Simulation summary

## Ag3VS3Se in R3m, Cd on the Ag site, 1 in 12
HSE06 results
theoretical width of the largest electronic gap close to EF: 1.406 eV
theoretical E_LUMO − E_HOMO: 1.406 eV
net μ_spin per cell: 1 μB
maximum spin magnetic moment on a single atom: 1.014 μB